crystal & symmetry & case & method & remark & result \\
\hline
C3H5N9 & #2 & (001)-plane biaxial strain: +2%, cell clamped out of plane & rVV10 & - & energy relative to the unstrained cell 1.456 meV/atom; mean in-plane stress, positive in tension 1.075 GPa \\
CsRbBrI & #123 & -3% strain along [100], no Poisson relaxation & DFT (PBEsol) & - & energy relative to the unstrained cell 2.931 meV/atom; uniaxial stress, positive in tension -0.582 GPa \\
Sr2Zn3Ga4Pb & #115 & uniaxially strained by +0.8% along [110] & PET-MAD-S 1.6 (machine-learned potential) & - & energy relative to the unstrained cell 0.266 meV/atom; uniaxial stress, positive in tension 0.495 GPa \\
gamma-MoNi3 & - & (010)-plane biaxial strain: +2.4%, cell clamped out of plane & EAM (force field) & doubtful: it relaxed to a cell whose proportions differ from the given one's by over 8% & energy relative to the unstrained cell 13.29 meV/atom; mean in-plane stress, positive in tension 7.122 GPa \\
MgTi2O4 spinel & #227 & +2.4% strain along [111], no Poisson relaxation & PET-OMAD-S (machine-learned potential) & - & energy relative to the unstrained cell 4.094 meV/atom; uniaxial stress, positive in tension 5.422 GPa \\
MgCdZn4O6 & P3 & +3% biaxial strain in the (0001) plane & DFT (PBEsol) & - & energy relative to the unstrained cell 11.86 meV/atom; mean in-plane stress, positive in tension 4.991 GPa \\
hexagonal NbSi2 & - & biaxial ε∥ = +1.5%, (10-10) plane & PET-OMat-S (machine-learned potential) & - & energy relative to the unstrained cell 7.958 meV/atom; mean in-plane stress, positive in tension 5.631 GPa \\
Mo3Co2NiSi3 & #156 & uniaxially strained by +1% along [1-100] & PET-OMat-S (machine-learned potential) & - & energy relative to the unstrained cell 0.341 meV/atom; uniaxial stress, positive in tension 0.776 GPa \\
MoNi4 & I4/m & -0.75% uniaxial strain along [110] & PET-OMat-S (machine-learned potential) & - & energy relative to the unstrained cell 0.432 meV/atom; uniaxial stress, positive in tension -1.548 GPa \\
Zr5TaGe4 & #83 & biaxial ε∥ = +1%, (001) plane & DFT (PBEsol) & - & energy relative to the unstrained cell 2.518 meV/atom; mean in-plane stress, positive in tension 2.350 GPa \\
Ga2Se2Te & I41md & +0.5% biaxial strain in the (100) plane & MACE-MPA-0 (machine-learned potential) & - & energy relative to the unstrained cell 0.252 meV/atom; mean in-plane stress, positive in tension 0.268 GPa \\
Ta6W & #12 & (010)-plane biaxial strain: +4.5%, cell clamped out of plane & SevenNet-l3i5 (machine-learned potential) & - & energy relative to the unstrained cell 88.48 meV/atom; mean in-plane stress, positive in tension 15.80 GPa \\
Cd7HgS7Se & #160 & uniaxially strained by -1% along [0001] & DFT (PBEsol) & - & energy relative to the unstrained cell 0.607 meV/atom; uniaxial stress, positive in tension -0.660 GPa \\
delafossite YCuO2 & R-3m & +2.4% biaxial strain in the (10-10) plane & PET-OMAD-S (machine-learned potential) & - & energy relative to the unstrained cell 13.71 meV/atom; mean in-plane stress, positive in tension 5.806 GPa \\
FeCo2Ni & #119 & (001)-plane biaxial strain: +1.6%, cell clamped out of plane & MEAM (force field) & - & energy relative to the unstrained cell 7.888 meV/atom; mean in-plane stress, positive in tension 6.703 GPa \\
MgIn2HfO6 & #148 & uniaxially strained by -0.5% along [1-100] & r2SCAN meta-GGA & - & energy relative to the unstrained cell 0.251 meV/atom; uniaxial stress, positive in tension -1.063 GPa \\